Computed values

| formula | space group | method | remark | energy of formation [eV per atom] |
|---|---|---|---|---|
| SnCrO5 | Pm | RPBE | doubtful: it includes the strain energy of another functional's geometry | -1.16 |